Relaxed structures from a DFT study of a Ga vacancy near the interface of SiO2 on GaN(1-100)

They can include metastable forms and reference structures, such as a clean host or a free molecule. Learned potentials proposed many of the starting structures, and made any amorphous part.

A periodic cell (Ga79H4N80O70Si35, charge +1, net moment 4 μB), relaxed in HSE06:
268
Lattice="12.7344 0 0 0 10.3688 0 -0.7418 0.9081 25.2844" pbc="T T T"
N 10.889 4.697 0.41
Ga 10.902 2.724 0.585
N 4.575 4.833 0.625
Ga 10.931 7.935 0.641
Ga 1.391 8.045 0.594
N 10.851 9.887 0.644
N 1.462 10.033 0.599
Ga 1.402 2.791 0.674
N 7.716 4.607 0.693
N 1.393 4.745 0.655
Ga 7.741 8.017 0.687
Ga 4.595 2.876 0.794
Ga 4.552 8.056 0.794
N 4.622 10.009 0.825
Ga 7.732 2.694 0.932
N 7.698 9.984 0.902
Ga 12.473 5.424 1.436
Ga 12.518 0.236 1.482
Ga 9.338 5.36 1.532
N 12.511 2.185 1.567
Ga 6.176 5.425 1.628
Ga 2.967 5.48 1.563
N 9.343 7.309 1.624
N 12.549 7.375 1.582
Ga 9.348 0.21 1.714
Ga 2.986 0.282 1.677
N 2.981 2.233 1.678
N 9.404 2.154 1.722
N 2.919 7.419 1.669
N 6.16 7.367 1.681
Ga 6.149 0.266 1.826
N 6.113 2.205 1.83
N 12.49 4.785 3.321
Ga 12.506 2.819 3.4
N 2.966 4.811 3.42
N 9.346 4.774 3.413
Ga 12.52 8.009 3.406
N 12.523 9.97 3.369
Ga 2.966 2.849 3.491
Ga 9.371 2.821 3.513
N 6.157 4.803 3.481
Ga 2.94 8.034 3.486
Ga 6.17 8.002 3.507
Ga 9.351 7.971 3.455
N 9.351 9.929 3.522
N 2.966 9.983 3.492
Ga 6.151 2.85 3.598
N 6.151 9.948 3.605
Ga 1.349 0.244 4.35
Ga 1.34 5.449 4.26
Ga 10.942 5.418 4.334
Ga 4.539 5.467 4.339
Ga 4.542 0.244 4.44
Ga 7.772 0.229 4.446
Ga 10.961 0.224 4.374
N 1.356 2.195 4.366
N 4.535 2.196 4.45
N 7.774 2.19 4.448
N 10.963 2.183 4.409
Ga 7.772 5.422 4.381
N 1.355 7.384 4.404
N 4.539 7.396 4.418
N 7.764 7.366 4.421
N 10.958 7.368 4.388
N 1.127 4.706 6.05
N 4.782 4.716 6.115
Ga 1.355 2.779 6.209
Ga 10.94 2.826 6.233
N 7.779 4.785 6.229
N 10.934 4.786 6.196
Ga 1.326 8.028 6.221
Ga 4.595 8.029 6.241
Ga 10.945 8.012 6.226
N 1.361 9.986 6.207
N 10.949 9.963 6.221
Ga 4.558 2.789 6.273
Ga 7.772 2.828 6.268
Ga 7.773 8.015 6.251
N 4.554 9.982 6.27
N 7.764 9.963 6.274
N 2.948 2.209 7.149
N 6.17 2.19 7.172
N 9.359 2.194 7.185
N 12.514 2.184 7.163
Ga 9.363 5.424 7.161
Ga 6.224 5.452 7.183
Ga 12.477 5.453 7.181
N -0.204 7.388 7.211
N 6.159 7.387 7.176
N 9.369 7.374 7.162
N 2.954 7.649 7.221
Ga 2.947 10.594 7.163
Ga 6.166 10.605 7.167
Ga 9.366 10.607 7.16
Ga 12.516 10.601 7.164
Ga -0.226 2.832 8.988
Ga 2.961 2.789 8.982
Ga 6.173 2.838 8.999
Ga 9.346 2.834 9.026
N -0.225 4.796 8.998
N 6.185 4.797 8.998
N 9.358 4.786 9.001
Ga 6.156 8.03 9.017
Ga 9.374 8.02 8.995
N -0.207 9.969 8.995
N 2.957 9.989 9.005
N 6.152 9.971 8.988
N 9.357 9.975 8.991
Ga -0.187 8.03 9.068
Ga 2.956 8.046 9.136
N 2.962 4.727 9.212
N 1.362 2.173 9.869
N 4.575 2.181 9.872
N 10.935 2.204 9.947
Ga 1.322 5.482 9.942
Ga 4.615 5.471 9.901
N 7.769 7.361 9.867
Ga 4.566 10.594 9.923
Ga 7.746 10.628 9.883
Ga 10.944 10.613 9.92
N 7.745 2.216 9.956
Ga 7.786 5.409 9.955
Ga 10.921 5.416 9.97
N 4.563 7.404 9.994
N 10.955 7.369 9.959
Ga 1.367 10.581 9.955
N 1.391 7.412 10.096
Ga 4.558 2.844 11.676
Ga 1.374 2.87 11.651
N 1.356 4.835 11.735
N 4.567 4.804 11.689
Ga 7.778 8.038 11.657
N 4.536 9.96 11.735
N 7.724 9.982 11.677
N 10.95 9.955 11.73
Ga 7.717 2.834 11.825
Ga 10.942 2.849 11.79
N 7.791 4.777 11.806
N 10.907 4.797 11.813
Ga 10.959 8.008 11.788
N 1.385 9.933 11.77
Ga 4.583 8.029 11.876
Ga 1.41 8.019 12.055
N 2.951 2.229 12.519
N -0.163 2.148 12.619
N 9.34 2.147 12.646
N 6.257 7.332 12.617
Ga 9.327 10.583 12.602
N 6.094 2.14 12.726
Ga 2.986 5.412 12.669
Ga 6.158 5.379 12.673
N 9.323 7.423 12.657
Ga -0.204 10.549 12.707
Ga 6.14 10.547 12.676
Ga 2.963 10.619 12.727
Ga -0.222 5.371 12.776
Ga 9.344 5.443 12.829
N -0.244 7.323 12.92
N 3.102 7.369 13.111
H 9.369 2.417 13.629
Si 2.895 2.857 14.168
O 2.885 4.44 14.158
O 5.98 4.401 14.185
O 6.095 9.532 14.188
O 9.157 9.774 14.192
H 2.891 10.275 14.207
Si 0.038 2.756 14.256
Si 5.756 2.831 14.338
O -0.182 4.335 14.262
Si 6.376 7.965 14.267
Si 9.217 8.182 14.266
O -0.222 9.611 14.271
Si 12.149 8.078 14.531
O 9.463 5.039 14.597
O 1.51 2.29 14.779
O 4.272 2.342 14.815
O 5.213 7.07 14.941
Si 3.638 7.479 14.902
O 7.831 7.6 14.896
O 10.604 7.759 14.944
O 11.649 1.922 15.054
O 6.668 2.148 15.44
O 3.7 8.913 15.687
O 2.85 6.444 15.846
O 0.161 7.383 15.767
Si 9.355 4.71 16.17
O 7.894 4.133 16.505
Si 11.362 2.292 16.6
O 10.379 3.538 16.592
Si 7.268 2.702 16.831
O 8.247 1.482 17.146
O 0.029 2.716 17.263
O 9.606 5.872 17.257
Si 3.898 9.161 17.297
O 10.771 1.029 17.403
Si 0.097 7.583 17.389
Si 2.785 6.41 17.48
O 0.399 9.157 17.587
O 2.792 10.288 17.648
O 1.245 6.582 17.935
O 3.63 7.703 17.962
O 5.284 9.625 18.013
O 6.298 2.957 18.075
Si 9.361 1.074 18.197
O 3.42 5.091 18.152
O 11.479 7.282 18.192
Si 1.44 9.986 18.487
Si 10.115 6.54 18.631
Si 0.434 2.503 18.81
O 9.03 10.021 18.799
O 0.815 0.965 19.064
O 1.646 3.463 19.114
O 8.94 7.514 19.145
O 9.421 2.23 19.328
Si 3.104 4.024 19.339
O 4.153 2.811 19.385
Si 5.735 2.561 19.526
Si 5.631 9.85 19.609
O 1.843 9.008 19.68
O 6.041 1.022 19.845
O 11.953 2.934 19.758
Si 8.554 8.904 19.842
O 10.433 5.602 19.935
O 6.942 8.988 20.051
Si 10.601 2.39 20.426
O 4.315 9.565 20.53
O 6.384 3.42 20.742
O 3.129 4.682 20.803
Si 2.92 8.779 20.839
O 3.317 7.238 20.918
O 10.9 0.912 20.966
O 8.166 5.323 21.159
O 5.481 5.824 21.226
O 9.424 9.103 21.211
Si 9.765 5.073 21.319
O 10.094 3.494 21.481
Si 6.691 4.788 21.537
Si 3.883 5.888 21.52
O 12.057 8.982 21.778
Si 10.714 9.909 21.79
O 2.063 9.151 22.146
O 10.343 5.755 22.708
Si 0.583 9.284 22.785
O 3.491 5.789 23.102
O 0.313 10.868 23.118
O 6.702 4.682 23.164
O 10.525 10.413 23.31
O 2.629 0.888 23.849
O 8.212 11.038 23.829
O 5.428 11.066 23.892
O 8.27 6.613 23.953
Si 9.875 6.46 24.093
O 5.632 6.822 24.143
Si 6.901 5.855 24.244
O 0.553 8.426 24.151
Si 9.745 1.029 24.279
Si 1.096 1.286 24.254
O 10.091 2.59 24.366
O 0.789 2.846 24.364
Si 4.04 6.618 24.357
O 10.449 7.91 24.376
Si 6.861 1.166 24.54
Si 4.032 1.298 24.496
O 4.078 2.89 24.544
O 3.472 8.09 24.524
H 7.041 8.731 24.459
O 6.95 2.737 24.659
H 0.685 5.983 24.972

A periodic cell (Ga79H4N80O70Si35, net moment 3 μB), relaxed in HSE06:
268
Lattice="12.7344 0 0 0 10.3688 0 -0.7418 0.9081 25.2844" pbc="T T T"
N 10.89 4.699 0.415
Ga 10.903 2.726 0.598
N 4.575 4.833 0.629
Ga 1.392 8.043 0.605
N 10.849 9.888 0.649
N 1.462 10.033 0.604
Ga 1.403 2.791 0.688
N 7.714 4.607 0.699
N 1.394 4.744 0.664
Ga 10.93 7.933 0.653
Ga 7.738 8.015 0.698
Ga 4.593 2.876 0.806
Ga 4.551 8.053 0.804
N 4.621 10.009 0.831
Ga 7.73 2.694 0.946
N 7.696 9.985 0.908
Ga 12.518 0.236 1.497
Ga 9.337 5.36 1.547
Ga 12.478 5.421 1.458
N 12.51 2.185 1.574
Ga 6.17 5.423 1.65
Ga 2.968 5.476 1.585
N 9.342 7.309 1.628
N 12.548 7.374 1.585
Ga 9.345 0.21 1.725
Ga 2.986 0.279 1.692
N 2.981 2.23 1.683
N 9.403 2.154 1.728
N 2.919 7.418 1.671
N 6.159 7.366 1.685
Ga 6.146 0.266 1.839
N 6.111 2.204 1.838
N 12.495 4.783 3.331
Ga 12.511 2.819 3.415
N 2.969 4.805 3.423
N 9.345 4.773 3.42
Ga 12.526 8.003 3.419
N 12.523 9.966 3.373
Ga 2.966 2.846 3.504
Ga 9.369 2.82 3.524
N 6.15 4.802 3.488
Ga 2.942 8.024 3.499
Ga 6.161 7.994 3.521
Ga 9.349 7.966 3.467
N 9.35 9.926 3.526
N 2.966 9.977 3.497
Ga 6.143 2.853 3.613
N 6.15 9.944 3.61
Ga 1.355 5.436 4.301
Ga 10.946 5.413 4.346
Ga 1.351 0.237 4.366
Ga 10.961 0.221 4.381
N 1.357 2.189 4.372
N 7.772 2.186 4.45
N 10.961 2.179 4.412
Ga 4.528 5.449 4.397
Ga 7.763 5.416 4.393
N 1.354 7.377 4.403
N 4.539 7.386 4.418
N 7.763 7.362 4.422
N 10.957 7.364 4.389
Ga 4.54 0.24 4.457
Ga 7.769 0.226 4.454
N 4.532 2.192 4.458
N 1.177 4.714 6.081
Ga 1.369 2.801 6.219
Ga 10.944 2.826 6.238
N 4.702 4.737 6.166
N 7.772 4.784 6.236
N 10.932 4.783 6.202
Ga 1.351 7.992 6.238
Ga 10.95 8.005 6.231
N 1.361 9.963 6.209
N 10.949 9.958 6.223
Ga 4.541 2.83 6.281
Ga 7.763 2.829 6.274
Ga 4.569 7.994 6.258
Ga 7.764 8.007 6.258
N 4.554 9.959 6.272
N 7.762 9.958 6.277
N 2.947 2.176 7.145
N 6.163 2.186 7.169
N 9.357 2.191 7.183
N 12.517 2.178 7.16
Ga 6.175 5.434 7.17
Ga 9.358 5.419 7.158
Ga 12.505 5.438 7.171
N -0.207 7.378 7.209
N 6.16 7.378 7.175
N 9.367 7.371 7.161
N 2.954 7.569 7.219
Ga -0.209 10.594 7.158
Ga 2.948 10.578 7.162
Ga 6.154 10.601 7.163
Ga 9.364 10.604 7.158
Ga -0.223 2.829 8.98
Ga 2.961 2.816 8.954
Ga 6.169 2.836 8.992
Ga 9.345 2.832 9.021
N -0.227 4.79 8.997
N 6.186 4.791 8.999
N 9.357 4.783 9.001
Ga 6.15 8.02 9.009
Ga 9.373 8.015 8.99
N -0.206 9.963 8.993
N 2.957 9.97 9.004
N 6.15 9.965 8.987
N 9.356 9.971 8.991
N 2.962 4.739 9.145
Ga -0.182 8.02 9.061
Ga 2.958 8.017 9.099
N 1.367 2.171 9.86
N 4.571 2.179 9.864
N 10.935 2.2 9.942
Ga 7.778 5.405 9.943
Ga 1.348 5.469 9.906
Ga 4.59 5.455 9.871
N 7.769 7.359 9.865
Ga 1.376 10.578 9.941
Ga 4.557 10.591 9.912
Ga 7.741 10.624 9.876
Ga 10.946 10.609 9.911
N 7.744 2.211 9.953
Ga 10.926 5.412 9.959
N 4.562 7.395 9.991
N 10.954 7.366 9.956
N 1.393 7.403 10.091
Ga 1.378 2.873 11.633
Ga 7.777 8.036 11.649
Ga 4.555 2.848 11.659
N 1.357 4.836 11.72
N 4.572 4.805 11.68
N 4.535 9.958 11.731
N 7.724 9.98 11.674
N 10.95 9.954 11.726
Ga 7.717 2.833 11.814
Ga 10.943 2.848 11.779
N 7.793 4.776 11.803
N 10.907 4.796 11.809
Ga 10.959 8.006 11.777
N 1.386 9.931 11.764
Ga 4.582 8.025 11.856
Ga 1.41 8.014 12.027
N 2.952 2.23 12.513
N -0.161 2.148 12.612
N 9.34 2.146 12.64
Ga 2.987 5.409 12.647
N 6.257 7.333 12.614
Ga 9.327 10.583 12.592
N 6.093 2.141 12.721
Ga 6.154 5.377 12.658
N 9.323 7.423 12.653
Ga -0.201 10.548 12.694
Ga 6.137 10.546 12.666
Ga 2.963 10.618 12.716
Ga -0.215 5.37 12.756
Ga 9.345 5.442 12.817
N -0.243 7.324 12.912
N 3.105 7.367 13.104
H 9.369 2.417 13.623
O 2.886 4.446 14.147
Si 0.042 2.762 14.242
Si 2.896 2.862 14.155
O 5.989 4.404 14.182
O 6.099 9.535 14.186
O 9.162 9.775 14.187
H 2.888 10.285 14.199
Si 5.755 2.835 14.326
O -0.183 4.34 14.253
Si 6.377 7.967 14.258
Si 9.219 8.183 14.257
O -0.227 9.615 14.267
Si 12.148 8.079 14.516
O 9.464 5.046 14.595
O 1.511 2.3 14.776
O 4.272 2.351 14.812
O 5.215 7.077 14.943
Si 3.638 7.479 14.884
O 7.832 7.605 14.893
O 10.605 7.76 14.941
O 11.655 1.933 15.054
O 6.662 2.154 15.44
O 3.692 8.912 15.68
O 2.853 6.447 15.839
O 0.161 7.389 15.759
Si 9.357 4.719 16.164
O 7.898 4.139 16.504
Si 11.366 2.304 16.595
O 10.384 3.551 16.596
Si 7.263 2.712 16.825
O 8.24 1.493 17.152
O 0.03 2.723 17.268
O 9.6 5.878 17.259
Si 3.897 9.16 17.286
O 10.77 1.042 17.399
Si 0.097 7.586 17.378
Si 2.786 6.414 17.469
O 0.398 9.16 17.588
O 2.793 10.288 17.646
O 1.246 6.586 17.927
O 3.631 7.705 17.959
O 5.282 9.627 18.006
O 6.294 2.974 18.072
O 3.417 5.095 18.148
Si 9.362 1.089 18.195
O 11.482 7.283 18.187
Si 1.442 9.986 18.485
Si 10.115 6.547 18.629
Si 0.437 2.504 18.813
O 9.035 10.037 18.802
O 0.818 0.965 19.064
O 1.651 3.461 19.118
O 8.944 7.528 19.142
O 9.425 2.245 19.326
Si 3.104 4.035 19.341
O 4.157 2.827 19.397
Si 5.74 2.573 19.523
Si 5.63 9.859 19.599
O 1.847 9.007 19.678
O 6.043 1.03 19.831
O 11.96 2.937 19.765
Si 8.556 8.917 19.841
O 10.432 5.615 19.938
O 6.942 8.998 20.044
Si 10.603 2.399 20.428
O 4.315 9.581 20.524
O 6.396 3.422 20.742
O 3.118 4.702 20.801
Si 2.923 8.79 20.841
O 3.333 7.253 20.928
O 10.895 0.919 20.965
O 8.167 5.331 21.16
O 5.48 5.819 21.227
O 9.423 9.112 21.212
Si 9.766 5.086 21.325
O 10.097 3.506 21.481
Si 6.694 4.79 21.544
Si 3.884 5.896 21.529
O 12.057 8.995 21.779
Si 10.713 9.918 21.796
O 2.06 9.165 22.142
O 10.345 5.764 22.712
Si 0.583 9.296 22.791
O 3.488 5.793 23.106
O 0.313 10.879 23.121
O 6.706 4.679 23.167
O 10.522 10.424 23.312
O 8.209 11.043 23.833
O 2.628 0.892 23.854
O 5.427 11.071 23.896
O 8.27 6.606 23.951
Si 9.874 6.462 24.105
O 5.632 6.814 24.135
O 0.554 8.435 24.152
Si 9.742 1.033 24.291
Si 1.096 1.289 24.267
Si 6.901 5.851 24.254
O 10.086 2.595 24.372
O 0.787 2.85 24.371
Si 4.042 6.618 24.368
O 10.44 7.918 24.377
Si 4.03 1.3 24.508
O 3.48 8.094 24.524
H 7.04 8.731 24.468
Si 6.858 1.168 24.551
O 4.076 2.892 24.551
O 6.948 2.739 24.668
H 0.685 5.984 24.983

A periodic cell (Ga79H4N80O70Si35, net moment 1 μB), relaxed in HSE06:
268
Lattice="12.7344 0 0 0 10.3688 0 -0.7418 0.9081 25.2844" pbc="T T T"
N 10.891 4.698 0.412
Ga 10.902 2.725 0.596
N 4.577 4.832 0.626
Ga 1.396 8.041 0.605
N 10.85 9.887 0.647
N 1.463 10.032 0.603
Ga 1.406 2.791 0.687
N 7.717 4.608 0.695
N 1.398 4.744 0.665
Ga 10.93 7.933 0.652
Ga 7.738 8.015 0.697
Ga 4.596 2.875 0.806
Ga 4.553 8.053 0.803
N 4.622 10.008 0.83
Ga 7.729 2.696 0.946
N 7.697 9.984 0.907
Ga 12.519 0.235 1.493
Ga 9.336 5.359 1.545
Ga 12.479 5.42 1.451
N 12.51 2.184 1.572
Ga 2.976 5.474 1.589
N 9.344 7.308 1.627
N 12.549 7.373 1.583
Ga 9.345 0.21 1.724
Ga 2.988 0.279 1.692
N 2.981 2.228 1.683
N 9.403 2.154 1.727
Ga 6.171 5.422 1.654
N 2.921 7.416 1.671
N 6.161 7.367 1.682
Ga 6.147 0.266 1.84
N 6.112 2.203 1.838
N 12.494 4.782 3.327
Ga 12.51 2.818 3.411
N 2.974 4.805 3.425
N 9.348 4.772 3.418
Ga 12.525 8.003 3.414
N 12.523 9.965 3.372
Ga 2.972 2.848 3.504
Ga 9.366 2.82 3.523
N 6.154 4.803 3.48
Ga 2.952 8.021 3.498
Ga 6.16 7.99 3.519
Ga 9.348 7.966 3.465
N 9.351 9.926 3.526
N 2.967 9.975 3.498
Ga 6.139 2.859 3.614
N 6.149 9.942 3.611
Ga 1.358 5.436 4.277
Ga 10.944 5.414 4.34
Ga 1.353 0.238 4.357
Ga 10.961 0.221 4.378
N 1.356 2.188 4.369
N 7.771 2.185 4.449
N 10.962 2.179 4.411
Ga 4.538 5.427 4.45
Ga 7.758 5.412 4.393
N 1.356 7.376 4.403
N 4.543 7.383 4.417
N 7.765 7.361 4.421
N 10.959 7.364 4.389
Ga 4.541 0.248 4.458
Ga 7.767 0.226 4.453
N 4.53 2.193 4.461
N 1.135 4.7 6.06
Ga 1.37 2.781 6.215
Ga 10.939 2.825 6.236
N 4.618 4.781 6.214
N 7.779 4.785 6.236
N 10.935 4.783 6.2
Ga 1.335 8.012 6.223
Ga 4.589 7.997 6.245
Ga 10.945 8.008 6.228
N 1.361 9.972 6.208
N 10.949 9.959 6.222
Ga 7.758 2.835 6.272
Ga 4.548 2.901 6.272
Ga 7.763 8.004 6.256
N 4.553 9.96 6.272
N 7.761 9.957 6.277
N 2.95 2.186 7.144
Ga 6.131 5.413 7.131
N 6.161 2.188 7.168
N 9.357 2.191 7.183
N 12.514 2.179 7.161
Ga 9.349 5.419 7.154
Ga 12.484 5.446 7.177
N -0.205 7.382 7.211
N 6.162 7.375 7.173
N 9.37 7.371 7.162
N 2.952 7.628 7.223
Ga 2.955 10.593 7.157
Ga 6.152 10.611 7.159
Ga 9.36 10.605 7.155
Ga 12.521 10.597 7.158
Ga -0.224 2.828 8.981
Ga 2.964 2.788 8.958
Ga 6.17 2.838 8.985
Ga 9.344 2.831 9.018
N -0.226 4.792 8.999
N 6.188 4.792 8.993
N 9.36 4.782 9
Ga 6.155 8.018 8.999
Ga 9.372 8.016 8.988
N -0.206 9.965 8.994
N 2.957 9.979 9.005
N 6.151 9.964 8.985
N 9.356 9.971 8.991
Ga -0.186 8.026 9.062
Ga 2.96 8.035 9.122
N 2.958 4.718 9.212
N 1.364 2.17 9.866
N 4.574 2.176 9.868
N 10.935 2.201 9.944
Ga 7.777 5.404 9.934
Ga 1.325 5.477 9.93
Ga 4.615 5.458 9.878
N 7.77 7.359 9.865
Ga 1.372 10.579 9.944
Ga 4.565 10.59 9.913
Ga 7.741 10.624 9.873
Ga 10.944 10.61 9.912
N 7.744 2.211 9.953
Ga 10.92 5.412 9.962
N 4.564 7.395 9.991
N 10.955 7.366 9.957
N 1.391 7.407 10.095
Ga 1.377 2.87 11.639
Ga 7.777 8.035 11.647
Ga 4.558 2.845 11.662
N 1.356 4.835 11.731
N 4.57 4.804 11.683
N 4.536 9.957 11.732
N 7.724 9.979 11.673
N 10.951 9.954 11.727
Ga 7.718 2.833 11.811
Ga 10.942 2.848 11.78
N 7.793 4.776 11.8
N 10.908 4.797 11.812
Ga 10.958 8.007 11.778
N 1.386 9.932 11.767
Ga 4.585 8.025 11.86
Ga 1.41 8.016 12.039
N 2.953 2.229 12.515
N -0.162 2.148 12.616
N 9.34 2.146 12.641
N 6.257 7.331 12.615
Ga 9.326 10.582 12.592
N 6.095 2.14 12.722
Ga 2.99 5.41 12.655
Ga 6.158 5.376 12.659
N 9.323 7.423 12.653
Ga -0.203 10.548 12.697
Ga 6.139 10.546 12.667
Ga 2.965 10.617 12.718
Ga -0.22 5.369 12.766
Ga 9.343 5.441 12.817
N -0.244 7.323 12.916
N 3.105 7.368 13.107
H 9.367 2.417 13.624
Si 0.042 2.759 14.248
Si 2.897 2.86 14.159
O 2.887 4.444 14.153
O 5.987 4.404 14.182
O 6.098 9.534 14.186
O 9.162 9.775 14.187
H 2.889 10.283 14.2
Si 5.757 2.834 14.328
O -0.183 4.338 14.26
Si 6.378 7.966 14.259
Si 9.218 8.183 14.258
O -0.225 9.614 14.268
Si 12.148 8.08 14.52
O 9.466 5.046 14.595
O 1.512 2.297 14.778
O 4.274 2.349 14.813
O 5.215 7.077 14.944
Si 3.639 7.48 14.888
O 7.832 7.604 14.894
O 10.604 7.761 14.943
O 11.656 1.927 15.056
O 6.666 2.155 15.44
O 3.694 8.914 15.682
O 2.851 6.448 15.84
O 0.16 7.388 15.762
Si 9.359 4.718 16.164
O 7.898 4.143 16.505
Si 11.366 2.301 16.597
O 10.383 3.547 16.593
Si 7.267 2.713 16.826
O 8.245 1.495 17.149
O 0.03 2.723 17.268
O 9.608 5.877 17.258
Si 3.899 9.161 17.288
O 10.772 1.039 17.402
Si 0.097 7.587 17.381
Si 2.786 6.414 17.471
O 0.401 9.161 17.587
O 2.795 10.29 17.647
O 1.247 6.587 17.929
O 3.632 7.705 17.959
O 5.284 9.626 18.007
O 6.297 2.971 18.072
O 3.417 5.094 18.147
Si 9.363 1.087 18.196
O 11.482 7.287 18.19
Si 1.444 9.987 18.486
Si 10.117 6.547 18.63
Si 0.437 2.505 18.813
O 9.029 10.035 18.799
O 0.819 0.966 19.064
O 1.652 3.461 19.118
O 8.943 7.526 19.14
O 9.425 2.242 19.327
Si 3.105 4.035 19.341
O 4.159 2.826 19.394
Si 5.741 2.572 19.524
Si 5.631 9.858 19.601
O 1.848 9.007 19.678
O 6.044 1.029 19.832
O 11.959 2.938 19.764
Si 8.556 8.915 19.841
O 10.434 5.613 19.937
O 6.942 8.996 20.046
Si 10.604 2.398 20.429
O 4.314 9.581 20.524
O 6.397 3.422 20.741
O 3.121 4.702 20.8
Si 2.924 8.788 20.841
O 3.334 7.252 20.924
O 10.898 0.917 20.963
O 8.168 5.33 21.157
O 5.482 5.818 21.224
O 9.425 9.111 21.209
Si 9.768 5.085 21.325
O 10.098 3.505 21.481
Si 6.696 4.789 21.544
Si 3.886 5.896 21.529
O 12.059 8.993 21.779
Si 10.715 9.917 21.795
O 2.061 9.163 22.142
O 10.348 5.764 22.71
Si 0.583 9.295 22.792
O 3.488 5.794 23.105
O 0.314 10.878 23.121
O 6.708 4.678 23.165
O 10.522 10.424 23.31
O 8.209 11.042 23.832
O 2.629 0.891 23.853
O 8.272 6.606 23.945
O 5.427 11.071 23.895
Si 9.875 6.462 24.104
O 5.633 6.814 24.129
O 0.555 8.434 24.152
Si 9.741 1.032 24.29
Si 1.097 1.288 24.267
Si 6.903 5.852 24.252
O 10.087 2.594 24.37
O 0.787 2.849 24.37
Si 4.044 6.617 24.368
O 10.441 7.917 24.376
Si 4.031 1.3 24.508
O 3.482 8.094 24.523
H 7.046 8.729 24.467
Si 6.859 1.168 24.551
O 4.076 2.892 24.55
O 6.95 2.739 24.668
H 0.692 5.983 24.983
